First-principles data

compound	case	functional	remark	out-of-plane IR intensity per cell [km/mol]
clean β-Si3N4(0001) slab	band of the N-C stretch of CH3 bonded to N (mixed with the C-C stretch of CH3 bonded to C; skeletal bend at Si bonded to four N; the lower in wavenumber of 2 such; one mode per cell) at the reacting site after the step Hf(NEtMe)4 → Hf(NEtMe)3* + NEtMe*, simulation cell of 1.5 nm²	r2SCAN+rVV10	not checked against measurements; the product may have lower forms	0.7
silicon (001) (clean, 2x1 reconstruction)	band of the rock of SbH2 bonded to Si (one mode per cell) at the reacting site after the step SbH3(g) → SbH2* + H* (at the two atoms of one dimer (bare Si and bare Si)), simulation cell of 2.4 nm²	GGA-PBEsol	not checked against measurements; the product may have lower forms	6.7